{"compound": "BaPr2Te2F4", "space_group": "I4/mmm", "system": "wavelength: 193", "method": "HSE06", "index of refraction at λ = 193 nm (HSE06)": 1.26, "birefringence at 193 nm from the HSE06 band structure": 0.221}
{"compound": "AuIn5S8 (gold indium sulfide)", "space_group": "F-43m", "method": "r2SCAN", "incompressibility [GPa]": 77}